r2SCAN+rVV10 predicts that gold cluster containing 4 atoms, supported on silver(111) (lowest-energy 2D structure, lying flat) has a minimum intra-cluster Au-Au bond length of 2.79 angstrom, a shortest adsorbate–Ag(surface) distance of 2.74 angstrom, a Q<sub>Bader</sub> of the cluster of -0.80 e, a net Hirshfeld spin moment of the cluster of 0.0 Bohr magnetons and a cluster/support interaction energy with the isolated cluster kept at its adsorbed geometry (positive for attraction) of 6.87 eV.
ωB97X-D3(BJ) predicts that gaseous SiH3(StBu)⁻ (doublet, anion of: (tert-butanethiolato)silane) (remark: the ion is at best metastable) has a zero-point vibrational energy (ZPVE) of 3.959 eV.
optB88-vdW//rev-vdW-DF2 predicts that breakdown of SiH<sub>3</sub>SiHSiH<sub>3</sub> already adsorbed on Co/Si-terminated CoSi(100) into SiH<sub>3</sub>SiH* and SiH<sub>3</sub>* (remark: the same calculation in rev-vdW-DF2 missed its lab check) has an activation energy from the adsorbed reactant of 0.96 eV.
DFT (PBEsol) gives Mg-Zr co-doped wurtzite AlN with 8.33% Mg and 8.33% Zr on the cation sites ((0001) film, -1% biaxial strain, one Al<sub>40</sub>Mg<sub>4</sub>Zr<sub>4</sub>N<sub>48</sub> SQS) (remark: not checked against measurements) a cell length a of 3.151 angstrom and a c-axis lattice parameter of 5.047 angstrom.
r2SCAN meta-GGA gives an O atom (bonded to 4 In; 2.92 Å from the defect) at an O vacancy (charge 0; the missing O was bonded to 3 In; nearest metals In at 1.4 Å, In at 2.1 Å, In at 2.4 Å, In at 3.3 Å and In at 3.3 Å) in amorphous InZnO_x (In/Zn = 2/1) (remark: not checked against measurements; a learned potential made the glass; with the core hole its sign may differ) an initial-state O 1s core-level shift (CLS) from the mean O binding energy in the defect-free film of 0.27 eV and an O 1s binding energy shift without final-state effects, relative to the same atom in the absence of the defect of 0.11 eV.
ωB97M-V//r2SCAN+rVV10 gives the reaction [C4H9O3P]H* + MoO2Cl2 → [C4H9O3P]MoOCl2(OH)* at a full inhibitor layer of butylphosphonic acid (bound by BuPO3H2 + OH* → PC4H10O3* + H2O; 5.4 per nm²) on amorphous Al2O3 with 7.2 OH per nm² (1.11 nm² cell) (remark: not checked against measurements; one patch of a glass that a learned potential made; the reference layer relaxed to a lower form; the slab has a lower form) a final-state energy with products adsorbed, relative to reactants at infinite separation of -0.03 eV.
r2SCAN ΔSCF on r2SCAN+rVV10 geometries predicts that an O atom (in C2F3O2; bonded to C, and to 3 Mo of the surface) of reacted CF3COOH (split into C2F3O2 (on Mo) and H (on Mo)) on Mo(110) surface with a 1/2 ML (2×1) oxygen overlayer in threefold sites (surface coverage 0.89 nm⁻²) (remark: its lab check passed, but had no case like this; other products may be lower) has an O 1s core-level binding energy (CLBE, Fermi-level reference, aligned to one measured peak) of 532.34 eV.
HSE06-D3(BJ)//r2SCAN+rVV10 predicts that the reaction C2H5* → H* + C2H4(g) (β-hydride elimination; the group's β H atom goes to a surface As atom that is bonded to its site) at two bonded surface atoms (Al-C2H5 and bare As) on otherwise clean AlAs(110) (1.36 nm² cell) (remark: not checked against measurements) has a net reaction energy to the desorbed, separated products of 1.87 eV, a reaction energy with products still adsorbed of 0.99 eV and a desorption energy of the gaseous product of 0.88 eV.